Q: What does PBEsol give for tetragonal Sr2ZrNbO6 [P4/mmm, No. 123]?
A: The E_f is -3.12 eV atom⁻¹.

Task: estimate the rSCAN result for cubic YB6 [Pm-3m, No. 221].
Answer: E_f -0.47 eV atom⁻¹

Task: estimate the PBE result for trigonal HgCu2 [P-3m1, No. 164].
Answer: E_f 0.26 eV atom⁻¹

Q: What does r²SCAN+D3(BJ) give for TeCl2 [P42/mnm]?
A: The E_f is -0.37 eV atom⁻¹.

Q: What does SevenNet-l3i5 (machine-learned potential) give for Ce2TiAlO6 [P4/mmm]?
A: The E_f is -3.14 eV atom⁻¹.

Task: estimate the TPSS result for orthorhombic AuInClBr [Amm2, No. 38] (remark: doubtful: it includes the strain energy of another functional's geometry).
Answer: E_f -0.38 eV atom⁻¹

Q: What does PBEsol give for orthorhombic In3GaNAs3 [Pmm2, No. 25]?
A: The E_f is -0.03 eV atom⁻¹.

Q: What does PET-MAD-S 1.6 (machine-learned potential) give for β-SiC?
A: The E_f is -0.34 eV atom⁻¹.
In the lab, SiC (F-43m) shows a formation enthalpy of -65.3 kJ/mol (β, cubic, 298 K).

Task: estimate the SevenNet-l3i5 (machine-learned potential) result for orthorhombic HfSnO4 [Pnc2, No. 30].
Answer: E_f -2.57 eV atom⁻¹

Q: What does PBE give for Pt2Ge [P63/mmc]?
A: The E_f is -0.22 eV atom⁻¹.

Task: estimate the PBEsol result for cubic double perovskite Sr2CaWO6.
Answer: E_f -2.83 eV atom⁻¹

Q: What does RPBE give for orthorhombic ZrWGe [Ima2, No. 46]?
A: The E_f is -0.13 eV atom⁻¹.

Q: What does PBE give for CdZnS2 [R3m]?
A: The E_f is -0.71 eV atom⁻¹.

Task: estimate the PBEsol result for orthorhombic Pb2ScNbO6 [Pmm2, No. 25].
Answer: E_f -2.38 eV atom⁻¹

Task: estimate the PBEsol result for rhombohedral Li2TaNbO6 [R-3, No. 148].
Answer: E_f -2.70 eV atom⁻¹

Task: estimate the LDA result for trigonal Sn2Ge5Si5 [P3m1, No. 156] (remark: doubtful: it includes the strain energy of another functional's geometry).
Answer: E_f 0.08 eV atom⁻¹

Q: What does PW91 give for tetragonal TiHfC2 [P4/mmm, No. 123]?
A: The E_f is -0.89 eV atom⁻¹.

Q: What does TPSS give for orthorhombic Sn2GeSi5 [Cmm2, No. 35] (remark: doubtful: it includes the strain energy of another functional's geometry)?
A: The E_f is 0.13 eV atom⁻¹.

Q: What does PBE give for monoclinic CoRuNi2Si4 [Pm, No. 6]?
A: The E_f is -0.53 eV atom⁻¹.

Task: estimate the PBEsol result for Sn2GeC2 [Imm2].
Answer: E_f 0.72 eV atom⁻¹

Task: estimate the SevenNet-l3i5 (machine-learned potential) result for BaSrPbSnO6 [I-4].
Answer: E_f -1.93 eV atom⁻¹

Q: What does r²SCAN give for monoclinic LaLuTa2O8 [P2, No. 3]?
A: The E_f is -3.54 eV atom⁻¹.

Task: estimate the PBE result for RuRhAl2 [P2/m] (P2/m order).
Answer: E_f -0.88 eV atom⁻¹

Q: What does MACE-MPA-0 (machine-learned potential) give for rhombohedral RbLiNb2O6 [R32, No. 155]?
A: The E_f is -2.48 eV atom⁻¹.

Task: estimate the PBEsol result for tetragonal TiCrCN [P4/mmm, No. 123] (remark: not the ground state).
Answer: E_f -0.77 eV atom⁻¹

Task: estimate the r²SCAN result for monoclinic Mn2STe [Cm, No. 8] (remark: doubtful: it includes the strain energy of another functional's geometry).
Answer: E_f -0.70 eV atom⁻¹

Q: What does LDA give for rhombohedral TiRuO3 [R3c, No. 161] (remark: doubtful: it includes the strain energy of another functional's geometry)?
A: The E_f is -2.40 eV atom⁻¹.

Q: What does r²SCAN give for PbZrO3 [P4mm] (remark: doubtful: it includes the strain energy of another functional's geometry)?
A: The E_f is -2.78 eV atom⁻¹.

Q: What does PET-OMat-S (machine-learned potential) give for hexagonal Ba3C [P63/mcm, No. 193] (remark: doubtful: it includes the strain energy of another functional's geometry)?
A: The E_f is 0.35 eV atom⁻¹.

Task: estimate the optB88-vdW result for trigonal InGaNAs [P3m1, No. 156].
Answer: E_f 0.10 eV atom⁻¹

Q: What does PBE+U give for rhombohedral Cr6OsO12 [R-3, No. 148]?
A: The E_f is -2.03 eV atom⁻¹.

Task: estimate the PBE result for TiGeO4 [P-4m2] (remark: doubtful: it includes the strain energy of another functional's geometry).
Answer: E_f -2.14 eV atom⁻¹